DFT results

r2SCAN+rVV10 run on Tl6Te3S (space group C2/m) finished: absorption cross section per particle volume (C_abs/V) for a small sphere immersed in water, 400 to 700 nm = 8.9 μm²/μm³, absorption cross section per particle volume (C_abs/V) for a small sphere immersed in water, 700 to 1350 nm = 2.1 μm²/μm³
r2SCAN+rVV10 run on Ba2ScZrSe6 (space group Fm-3m) finished: absorption cross section per particle volume (C_abs/V) for a small sphere immersed in water, 400 to 700 nm = 9.4 μm²/μm³, absorption cross section per particle volume (C_abs/V) for a small sphere immersed in water, 700 to 1350 nm = 2.0 μm²/μm³
DFT (r2SCAN) run on Zn₆InGa₈ (space group R3̄, no. 148) finished: reflectance at 450 nm = 86 %, reflectance at 550 nm = 85 %, reflectance at 633 nm = 84 %, reflectance at 650 nm = 84 %
DFT (r2SCAN) run on V₃Cr₃Mn₂ (space group Pmmm, no. 47) finished: mean atoms-in-molecules (AIM) basin volume for V = 11.4 Å³, mean atoms-in-molecules (AIM) basin volume for Cr = 13.3 Å³, mean atoms-in-molecules (AIM) basin volume for Mn = 14.7 Å³